{"formula": "an O vacancy with added H and NH2 near the interface of SiO2 on Si(001) (model 2)", "case": "0.8 Å into the Si from interface 1", "xc": "HISS", "remark": "one site in one model; a lower structure may be missing; not checked against measurements", "binding energy (positive if bound) relative to a free H atom and a free NH2 radical (charge 0 before and after) [eV]": 4.57, "binding energy (positive if bound) relative to a free H atom and a free NH2 radical (Fermi level at the VBM of Si) [eV]": 5.33, "binding energy (positive if bound) relative to a free H atom and a free NH2 radical (Fermi level at mid-gap of Si) [eV]": 4.57, "binding energy (positive if bound) relative to a free H atom and a free NH2 radical (Fermi level at the CBM of Si) [eV]": 4.57}